First-principles data

Q: What does PET-OMat-S (machine-learned potential) give for Ba2HgCoO4 (P4/mmm, No. 123)?
A: The C44 is 10.87 GPa.

Q: What does vdW-DF-C09 give for MgAg2Sc (Fm-3m, No. 225)?
A: The C44 is 52.81 GPa, the ν_VRH is 0.322, the longitudinal acoustic velocity (polycrystalline average) is 4.574 km/s, the transverse elastic wave velocity in the polycrystal is 2.345 km/s and the Debye characteristic temperature from elastic data is 295.9 K.

Task: estimate the SevenNet-0 (machine-learned potential) result for LaBiFe2O6 (R3, No. 146).
Answer: C44 51.01 GPa, ν_VRH 0.273, longitudinal acoustic velocity (polycrystalline average) 4.829 km/s, transverse elastic wave velocity in the polycrystal 2.697 km/s and Debye characteristic temperature from elastic data 383.0 K

Task: estimate the PET-OMAD-S (machine-learned potential) result for HfMoCN (P3m1, No. 156).
Answer: C44 129.2 GPa, ν_VRH 0.255, longitudinal acoustic velocity (polycrystalline average) 6.571 km/s, transverse elastic wave velocity in the polycrystal 3.768 km/s and Debye characteristic temperature from elastic data 560.9 K